Calculated properties

F solute at the (21-31) twin boundary in hexagonal close-packed Ru, one solute per 0.93 nm² of boundary area by DFT (r2SCAN) (remark: not checked against measurements; the host has moments that may be an artifact) → ΔE_seg,FS from substitutional bulk Ru, solute in as-cleaved position, negative if bound -5.26 eV